Calculations on gamma-yttrium disilicate ((001) in-plane biaxial strain of -2.25%) with GGA-PBEsol yield a harmonic average of the effective mass of holes over crystal directions of 2.035 m₀, a strain energy of 9.586 meV/atom and a mean in-plane stress σ_∥ (positive = tensile) of -5.246 GPa.
Calculations on HfSiC2 in Cm (shear strain of +1.2% between the [001] and [010] directions) with GGA-PBEsol yield a harmonic average of the effective mass of holes over crystal directions of 1.128 m₀, a strain energy of -0.014 meV/atom and a tangential stress of 0.004 GPa.
With GGA-PBEsol, we obtain for ordered Hg0.5Zn0.5S in P3m1 a harmonic average of the effective mass of holes over crystal directions of 0.172 m₀, an arithmetic mean of the Voigt and Reuss shear moduli of 22.43 GPa, an aggregate Young's modulus Y (VRH) of 60.47 GPa, a C11 of 91.08 GPa and a C12 of 50.50 GPa.
Calculations on InGaO3 in R3c with PBE+D3(BJ) yield a harmonic average of the effective mass of holes over crystal directions of 1.542 m₀.
Calculations on Sr2PbTi3O9 in P4/mmm (P = 16 GPa) with r²SCAN yield a harmonic average of the effective mass of holes over crystal directions of 0.972 m₀.
Calculations on ordered CuCl0.5Br0.5 in P3m1 (under biaxial strain of +1.6% in the (0001) plane, other dimensions fixed) with GFN1-xTB (tight binding) yield a harmonic average of the effective mass of holes over crystal directions of 3.832 m₀, a strain energy of 4.164 meV/atom and a mean in-plane stress σ_∥ (positive = tensile) of 1.777 GPa.
With vdW-DF-C09, we obtain for Li6NbAsO8 in P2 (uniaxial [010] strain of +2%) a harmonic average of the effective mass of holes over crystal directions of 1.881 m₀, a strain energy of 1.612 meV/atom and a uniaxial tensile stress (negative in compression) of 2.798 GPa.
With GGA-PBEsol, we obtain for LuVS4 in I4_1/amd (-3% strain along [110], no Poisson relaxation) a harmonic average of the effective mass of holes over crystal directions of 1.028 m₀, a strain energy of 5.601 meV/atom and a uniaxial tensile stress (negative in compression) of -2.567 GPa.
With GGA-PBE, we obtain for NaLi3H8N4 in C2 (P = 4.5 GPa) a harmonic average of the effective mass of holes over crystal directions of 3.384 m₀.
With PBE+D3(BJ), we obtain for MoSeTe in P-6m2 a harmonic average of the effective mass of holes over crystal directions of 0.792 m₀.
With PW91, we obtain for a sheet of SnS a harmonic average of the effective mass of holes over crystal directions of 0.864 m₀.
With GGA-PBE, we obtain for a free-standing 2D crystal of BiSbSeTe2 (both in-plane lattice constants changed by +1%) a harmonic average of the effective mass of holes over crystal directions of 0.571 m₀, a strain energy of 1.296 meV/atom and a mean normal membrane stress (tension positive) of 0.742 N/m.
Calculations on HfZrTi2O8 in Pmmm (-1% biaxial strain in the (001) plane) with GGA-PBE (remark: doubtful) yield a harmonic average of the effective mass of holes over crystal directions of 2.560 m₀.
With GGA-PBEsol, we obtain for TaNb2AsO10 in Pm (at 16 GPa) a harmonic average of the effective mass of holes over crystal directions of 1.608 m₀.
Calculations on ScInY2O6 in R3 (-3% biaxial strain in the (10-10) plane) with GGA-PBEsol (remark: doubtful) yield a harmonic average of the effective mass of holes over crystal directions of 2.314 m₀.
With r²SCAN, we obtain for α-boron ((10-10) in-plane biaxial strain of -2.4%) a harmonic average of the effective mass of holes over crystal directions of 0.255 m₀. Experiment gives unstrained B (β-rhombohedral, R-3m) a hole mass of 1.8 m_e.
Calculations on CdZnSiO4 in Imma with GGA-PBEsol (remark: doubtful) yield a harmonic average of the effective mass of holes over crystal directions of 1.450 m₀.
Calculations on TiSi2O6 in C222 with mBJ yield a harmonic average of the effective mass of holes over crystal directions of 2.801 m₀.
With GGA-PBEsol, we obtain for Ba2LiGaO4 in P4/mmm (remark: doubtful) a harmonic average of the effective mass of holes over crystal directions of 1.227 m₀.
With PW91, we obtain for Ti2Pt2GeSi in R3m ((11-20) in-plane biaxial strain of -1%) a harmonic average of the effective mass of holes over crystal directions of 0.753 m₀.
Calculations on Sr3SnTi2O9 in P-3m1 with GGA-PBE yield a harmonic average of the effective mass of holes over crystal directions of 1.085 m₀.
Calculations on La2AlGaO6 in R-3 with GGA-PBEsol (remark: doubtful) yield a harmonic average of the effective mass of holes over crystal directions of 1.606 m₀.
Calculations on a free-standing 2D crystal of GeP (germanium phosphide) (both in-plane lattice constants changed by +0.5%) with r²SCAN yield a harmonic average of the effective mass of holes over crystal directions of 3.211 m₀, a strain energy of 0.420 meV/atom and a mean normal membrane stress (tension positive) of 0.532 N/m.
With DFT-LDA, we obtain for GeSi11 in P3m1 a harmonic average of the effective mass of holes over crystal directions of 0.239 m₀.